HSE06 gives Pt4PdNi5 (P4/mmm) a density of states within about 0.2 eV of the Fermi level of 0.362 states/eV per atom, a spin polarisation near the Fermi level of -41.96 % and a largest spin moment on one atom of 1.255 μB. LDA gives Ir₂CuAl₄ (No. 166) a density of states within about 0.2 eV of the Fermi level of 0.268 states/eV per atom. r2SCAN gives PuGa2 (P6/mmm) (+2.25% biaxial strain in the (11-20) plane) a density of states within about 0.2 eV of the Fermi level of 1.020 states/eV per atom, a mean Fermi velocity of 2.304 10⁵ m/s, a spin polarisation near the Fermi level of 49.01 %, a largest spin moment on one atom of 5.337 μB, an energy relative to the unstrained cell of 7.500 meV/atom and a mean in-plane stress, positive in tension of 2.794 GPa. HSE06 gives Au (No. 63) (remark: doubtful) a density of states within about 0.2 eV of the Fermi level of 0.245 states/eV per atom and a mean Fermi velocity of 15.80 10⁵ m/s. HLE17 predicts that LuNiSi₂ (No. 63) has a density of states within about 0.2 eV of the Fermi level of 0.456 states/eV per atom. AM05 predicts that TaRu₄Al₃ (No. 123) has a density of states within about 0.2 eV of the Fermi level of 0.542 states/eV per atom. optPBE-vdW predicts that Y3PdIn5 (P-62m) (-1.5% uniaxial strain along [1-100]) has a density of states within about 0.2 eV of the Fermi level of 0.324 states/eV per atom. PBEsol predicts that Hf₄Mo (No. 166) has a density of states within about 0.2 eV of the Fermi level of 0.876 states/eV per atom. AM05 gives PtTe (No. 194) a density of states within about 0.2 eV of the Fermi level of 0.538 states/eV per atom and a mean Fermi velocity of 6.810 10⁵ m/s. WC gives MnMo₇ (No. 123) a density of states within about 0.2 eV of the Fermi level of 0.861 states/eV per atom, a spin polarisation near the Fermi level of 31.30 % and a largest spin moment on one atom of 1.592 μB. LAK gives CrTeO₆ (No. 123) a density of states within about 0.2 eV of the Fermi level of 0.227 states/eV per atom. OFR2 predicts that Ta₂TiSi₂C₅ (No. 156) (external pressure of 20 GPa) has a density of states within about 0.2 eV of the Fermi level of 0.366 states/eV per atom. PBEsol predicts that NiPtCuAl₃ (No. 25) (external pressure of 2.5 GPa) has a density of states within about 0.2 eV of the Fermi level of 0.425 states/eV per atom. PBEsol predicts that CaFe₂Si₂ (No. 139) (-3% strain along the [001] axis, no transverse cell relaxation) has a density of states within about 0.2 eV of the Fermi level of 0.895 states/eV per atom, a spin polarisation near the Fermi level of -29.85 %, a largest spin moment on one atom of 0.531 μB, a magnetocrystalline anisotropy (positive for an easy axis) of 0.000 meV/atom, a magnetocrystalline anisotropy per volume (positive for an easy axis) of 0.001 MJ/m³ and an orbital moment of the most magnetic element of 0.014 μB. LDA predicts that L12 Fe₃Ga has a density of states within about 0.2 eV of the Fermi level of 0.765 states/eV per atom, a mean Fermi velocity of 2.593 10⁵ m/s, a spin polarisation near the Fermi level of 7.04 % and a largest spin moment on one atom of 2.182 μB. Experiment gives Fe3Ga (Fm-3m) an ordered moment of 1.5 μB (for Fe, 298 K, site A). OFR2 predicts that MnCo₂In (No. 225) has a density of states within about 0.2 eV of the Fermi level of 0.850 states/eV per atom, a mean Fermi velocity of 2.179 10⁵ m/s, a spin polarisation near the Fermi level of 13.25 % and a largest spin moment on one atom of 3.020 μB. PBEsol gives In3S4 (Cmmm) (-2% uniaxial strain along [010]) a density of states within about 0.2 eV of the Fermi level of 0.136 states/eV per atom and a uniaxial stress, positive in tension of -2.315 GPa. WC gives Rh5GaAs (P4/mmm) (on the lattice of Pt5GaAs) a density of states within about 0.2 eV of the Fermi level of 1.238 states/eV per atom. r2SCAN-L gives Co₂ScO₆ (No. 162) a density of states within about 0.2 eV of the Fermi level of 0.533 states/eV per atom, a spin polarisation near the Fermi level of -99.31 % and a largest spin moment on one atom of 0.750 μB. mBEEF gives WRu (No. 221) (lattice fixed to that of TiRu) a density of states within about 0.2 eV of the Fermi level of 1.247 states/eV per atom, a mean Fermi velocity of 4.760 10⁵ m/s, a spin polarisation near the Fermi level of 25.77 % and a largest spin moment on one atom of 0.611 μB. LDA (VWN) predicts that MnPt₂Al (No. 65) ((010)-plane biaxial strain: +3%) (remark: not the ground state) has a density of states within about 0.2 eV of the Fermi level of 0.599 states/eV per atom, a mean Fermi velocity of 3.969 10⁵ m/s, a spin polarisation near the Fermi level of -16.82 % and a largest spin moment on one atom of 3.636 μB. r2SCAN+SOC predicts that Au₃Pd (No. 139) has a density of states within about 0.2 eV of the Fermi level of 0.315 states/eV per atom and a mean Fermi velocity of 9.345 10⁵ m/s. WC predicts that TiTaGe₂Si₂ (No. 22) has a density of states within about 0.2 eV of the Fermi level of 0.302 states/eV per atom. PBEsol predicts that Mg₄YSe₅ (No. 139) has a density of states within about 0.2 eV of the Fermi level of 0.201 states/eV per atom. optB88-vdW predicts that Hf₃GeO (No. 63) (uniaxially strained by -2.4% along [100]) (remark: doubtful: the k-mesh, or the interpolation on it, may be too coarse) has a density of states within about 0.2 eV of the Fermi level of 0.307 states/eV per atom. r2SCAN predicts that Mo₃Co₃Cu (No. 160) (external pressure of 8 GPa) has a density of states within about 0.2 eV of the Fermi level of 0.715 states/eV per atom, a spin polarisation near the Fermi level of -15.19 % and a largest spin moment on one atom of 1.593 μB. vdW-DF-C09 gives Mn₂S₃ (No. 167) a density of states within about 0.2 eV of the Fermi level of 0.571 states/eV per atom and a largest spin moment on one atom of 2.091 μB. HSE06 gives ScB₂C (No. 51) a density of states within about 0.2 eV of the Fermi level of 0.211 states/eV per atom. PBEsol gives AgSn (P63/mmc) a density of states within about 0.2 eV of the Fermi level of 0.358 states/eV per atom, a mean Fermi velocity of 11.56 10⁵ m/s and an energy relative to the CsCl type structure of -80.04 meV/atom. PBEsol gives MoRh (Cmmm) a density of states within about 0.2 eV of the Fermi level of 0.906 states/eV per atom and a mean Fermi velocity of 3.485 10⁵ m/s. PBEsol predicts that CsPo (No. 216) has a density of states within about 0.2 eV of the Fermi level of 5.174 states/eV per atom, a mean Fermi velocity of 0.544 10⁵ m/s and an energy relative to the Pbam structure of 706.5 meV/atom. PBEsol gives K₂HfTaO₆ (No. 123) a density of states within about 0.2 eV of the Fermi level of 0.539 states/eV per atom, a shear modulus (Hill average) of 99.81 GPa, a Young's modulus (Hill average) of 251.0 GPa, an elastic constant C11 of 295.7 GPa, an elastic constant C12 of 152.1 GPa and an elastic constant C13 of 66.26 GPa.